formula & symmetry & method & B/G & longitudinal wave speed c$_L$ [km/s] & shear wave velocity [km/s] & v$_m$ [km/s] & Debye temp. [K] & glass limit of κ$_{lat}$ [W/m·K] \\
\hline
rhombohedral Tl$_3$SbS$_3$ & R3m & r2SCAN+rVV10 & 2.24 & 2.34 & 1.24 & 1.39 & 136 & 0.29 \\